Computed values

Calculations on cadmium cobalt oxide (Cd₂CoO₄) (P2₁/c) with r2SCAN+U yield an average electron effective mass of 3.60 m_0. With r2SCAN+U, we obtain for indium gallium molybdenum oxide (InGa₂MoO₆) (C2/c) an average electron effective mass of 0.34 m_0. Calculations on radium lead selenide (Ra₃PbSe₄) (Cmmm) with r2SCAN+rVV10 yield an average electron effective mass of 0.35 m_0. With r2SCAN, we obtain for RbLi2P (Pmmn) an average electron effective mass of 0.33 m_0. With r2SCAN+rVV10, we obtain for C₁₅H₁₈ClF₂NO (C2) an average electron effective mass of 4.20 m_0. With r2SCAN+rVV10, we obtain for Al2SbAs (I-42d) an average electron effective mass of 0.35 m_0. With r2SCAN, we obtain for Sr3Th2PuN6 (C2/m) an average electron effective mass of 1.80 m_0. With r2SCAN, we obtain for Sb₃O₄Cl (P2/c) an average electron effective mass of 1.00 m_0. With r2SCAN+rVV10, we obtain for barium palladium uranium sulfide (Ba₂PdUS₆) (C2/m) an average electron effective mass of 4.40 m_0. Calculations on rubidium mercury gold iodide (Rb₂HgAuI₆) (C2/m) with r2SCAN+rVV10 yield an average electron effective mass of 0.95 m_0. Calculations on BaSrMgBi2 (Cmc21) with r2SCAN+rVV10 yield an average electron effective mass of 0.29 m_0. With r2SCAN+rVV10, we obtain for FrAlPo₂ (C2/c) an average electron effective mass of 0.44 m_0.